crystal, space group, system, functional, result
SrAg2V4O12, No. 125, at 300 K, r²SCAN, lattice thermal conductivity (kL) 1.4 W m⁻¹ K⁻¹; phonon thermal conductivity of the isotopically pure crystal 1.4 W m⁻¹ K⁻¹; lattice thermal conductivity of a polycrystal with 100 nm grains 1.3 W m⁻¹ K⁻¹; lattice component of thermal diffusivity 0.65 mm²/s; volumetric specific heat at constant volume 2.15 MJ/(m³ K); heat-capacity-weighted anharmonic phonon linewidth as a percentage of frequency 3.9
cesium hexafluoroplatinate(IV), No. 164, at 300 K, r²SCAN, lattice thermal conductivity along the a axis 0.96 W m⁻¹ K⁻¹; κL along b 0.96 W m⁻¹ K⁻¹; lattice thermal conductivity along [001] 0.69 W m⁻¹ K⁻¹